Calculated properties

compound, space group, case, method, remark, result
(001)-oriented Bi2Ir surface, "C2/m, monoclinic", 11.7 Å film, DFT-r2SCAN, -, density of states within about 0.2 eV of the Fermi level 0.397 states/eV per atom
(001)-oriented Cu4Y surface, "I4/mmm, tetragonal", 4.4 Å film, DFT (LDA), -, work function 3.26 eV
(101)-oriented AlAu4 surface, "I4/m, tetragonal", 11.6 Å film, DFT-PBEsol, -, surface energy 1.23 J/m2
Hf2S4Se2Zr, -, "Nb(Zr) in a sheet, 1 in 4", TM, doubtful: it includes the strain energy of another functional's geometry, substitution energy 2.23 eV
FeRhNi6, P-6m2, "neutral Ni vacancy (site 2 of 2), 24-atom cell", DFT-PBEsol, -, density of states within about 0.4 eV of the Fermi level 1.184 states/eV per atom; spin polarisation near the Fermi level -50.58 %; net spin moment of the cell 22.25 μB; largest spin moment on one atom 2.977 μB
MoV5, "P-3m1, trigonal", "Hf(V) (site 1 of 3), 1 in 30", DFT-HSE06, -, density of states within about 0.4 eV of the Fermi level 0.902 states/eV per atom
SiC2N4, Pn-3m, "Be substituting for C, 1 in 16", revPBE0, -, calculated gap between filled and empty levels 1.904 eV; net spin moment of the cell 2 μB; largest spin moment on one atom 0.664 μB
(100)-oriented IrNi surface, "I41/amd, tetragonal", 5.4 Å film, DFT-r2SCAN, -, density of states within about 0.2 eV of the Fermi level 1.526 states/eV per atom
(100)-oriented BaGa2Pt2 surface, "P4/nmm, tetragonal", 8.9 Å film, HISS, doubtful: it includes the strain energy of another functional's geometry, surface energy 0.77 J/m2
MoReS4, "Pc, monoclinic", "isolated sheet, 1 layer", r2SCAN+D3(BJ), -, density of states within about 0.2 eV of the Fermi level 0.567 states/eV per atom
ordered Ta1.5Nb0.5O5, "Pm, monoclinic", -, DFT-PBEsol, -, energy of mixing from Ta2O5 and Nb2O5 in the Pbam structure 0.601 meV/atom
(10-10)-oriented Ni4Sc3Y surface, "R-3m, rhombohedral", 5.1 Å film, DFT-HSE06, -, work function 3.27 eV